First-principles data

Task: estimate the HSE result for a Si atom (bonded to 3 Si at 2.27 to 2.36 Å; 0.0 Å from the defect's centre; 1.4 Å into the Si from the interface) at a Si dangling bond (backed by three Si, a model of the Pb1 centre) (charge +1; 1.4 Å into the Si from the interface) in a stack of Si4O5N2/Si(001) (remark: one small model of the interface).
Answer: IAO partial charge on Si in the ground state 0.18 e

Task: estimate the ωB97M-V//PBE0-D3(BJ) result for the gas-phase reaction BiMe2Et → BiMe2 + Et (remark: not checked against measurements).
Answer: bond dissociation enthalpy (BDE) at 298 K 197.1 kJ mol⁻¹, ΔG_rxn at 298 K and 1 bar 144 kJ mol⁻¹, ΔG_rxn at 500 K and 1 bar 108 kJ mol⁻¹ and ΔG_rxn at 700 K and 1 bar 72 kJ mol⁻¹

Q: What does optB88-vdW on rev-vdW-DF2 geometries give for an ordered monolayer of the sulfonic acid C4H10O3S (R-SO3H → RSO3* + ½ H2, R = butyl) on clean ruthenium (0001) surface (molecules packed at 3.17 per nm², 1 to a cell) (remark: this kind of calculation missed its lab check; such changes were mostly too negative; noisy by about 0.05 eV)?
A: The work function shift relative to the uncoated surface is -2.35 eV.

Task: estimate the rev-vdW-DF2 result for Ag ad-cluster of 3 atoms on Si(111) with full H termination, one H to each top Si atom (adsorption only, no surface reaction) (remark: the same calculation in r2SCAN+rVV10 missed its lab check; the flat form isn't level).
Answer: energy of the heaped or upright form less the flat-lying form -0.24 eV

Q: What does r²SCAN give for an O atom (bonded to 1 In, 1 Ga and 1 Zn; 3.76 Å from the defect) at an O vacancy (charge +2; the missing O was bonded to 2 In, 1 Ga and 1 Zn; nearest metals Zn at 2.0 Å, In at 2.4 Å, Ga at 2.6 Å, In at 2.8 Å and Zn at 3.2 Å) in amorphous InGaZnO4 cooled from the melt at 3 K/ps (remark: not checked against measurements; a learned potential made the glass; without the cell's charged background, about 0.2 eV higher per unit of positive charge; with the core hole its sign may differ)?
A: The initial-state O 1s core-level binding energy shift relative to the O average in the defect-free film is 0.15 eV and the initial-state O 1s core-level binding energy shift relative to the same atom in the defect-free structure is 0.36 eV.

Task: estimate the r²SCAN+rVV10 result for wz-GaN with a cation-site Y concentration of 33.3% ((0001) film, in-plane biaxial strain +2%, a single quasi-random Ga32Y16N48 configuration) (remark: not checked against measurements).
Answer: lattice parameter a 3.466 Å and lattice parameter c 5.184 Å

Q: What does PBEsol on r²SCAN+rVV10 geometries give for a free-standing (-111) film of 6 cation layers cut from monoclinic (P21/c) Hf0.5Zr0.5O2 (Hf and Zr in alternate planes, bare, doped with 2 Y for Hf and 1 O vacancy per 44 Å² cell, dopants in the second cation layer) (remark: the same calculation in r2SCAN+rVV10 missed its lab check; includes a move of the O vacancy to the surface)?
A: The segregation energy of Y dopants from mid-film sites (negative if energetically favourable) is -0.507 eV per Y.

Q: What does harmonic transition-state theory on rev-vdW-DF2 give for the reaction NH3* → NH2* + H* on Al-terminated Al3Ta(110) (remark: this method missed its lab check on barriers; a lower minimum than the products' lies just after the saddle)?
A: The log₁₀(k_−1/s⁻¹), reverse step, per site with θ = 1 for each reacting adsorbate, T = 300 °C is 1.3.

Q: What does RPBE give for Cu/Ni(2 ML)/Co(0001) (single adatom, pseudomorphic film) (remark: the same calculation in r2SCAN+rVV10 missed its lab check on metal adatoms; the added element's arrangement is assumed)?
A: The energy of adsorption from the free atom (negative for stable adsorption) is -2.542 eV.

Task: estimate the PBEsol with a finer k-mesh on r²SCAN+rVV10 geometries result for a shorted capacitor of polar (Pca21) ZrO2 (111) between N-ended VN(111) electrodes (6 cation planes thick, rock-salt VN strained to fit the film, abrupt single-domain model, polarization counted from cubic fluorite) (remark: the same calculation in HSE06 missed its lab check; the electrode is strained by up to 6.5%; an electrode reconstructed).
Answer: conduction-band offset from the electrode Fermi level (P away from the interface) 0.91 eV, EC − EF at the interface that the polarisation points towards 1.24 eV, hole Schottky barrier height with polarization pointing away from the interface 2.93 eV and hole Schottky barrier height with polarization pointing toward the interface 2.60 eV

Q: What does r²SCAN-D4/SMD//B3LYP-D4 give for the aqueous cleavage of the Si-H bond of Si(GeH3)(SiH3)2-H (a cluster model of SiGe) by water (3 further explicit waters, in pure water, associative path) (remark: this method missed its lab check)?
A: The Gibbs free energy barrier at 25 °C (largest rise from the reactants or any preceding minimum) is 118.5 kJ mol⁻¹ and the log₁₀(k_TST/s⁻¹) per bond (pure H₂O, 25 °C) is -8.0.

Q: What does ωB97M-V//ωB97X-D3(BJ) give for the gas-phase ion-pair formation e⁻ + InH3(SMe2) → InH3⁻ + Me2S⁺ + e⁻ (remark: not checked against measurements)?
A: The Eth (thermochemical, 0 K) is 8.70 eV.